## diffusion of N atoms along the Σ5 (210) symmetric tilt grain boundary ([001] tilt axis) in bcc Mo
DFT (r2SCAN) results
remark: this method missed its lab check; may depend on the cell's width
diffusion barrier of interstitial N along [001]: 0.95 eV